Simulation summary

Sc7TaB16 (space group P6/mmm), dilute Ta solute
functional: r2SCAN meta-GGA
dissolution energy of the dopant: -3.09 eV
dissolution energy per dopant atom at saturation: 0.07 eV
volume change per dopant atom: -4.7 Å^3

Fe5Si3(0001) (space group P6_3/mcm)
functional: r2SCAN meta-GGA
energy of oxygen adsorption with the regularized-restored SCAN (r²SCAN) functional: -0.67 eV
energy of nitrogen adsorption with the regularized-restored SCAN (r²SCAN) functional: -0.25 eV
r2SCAN adsorption energy of N relative to that of O: 0.419 eV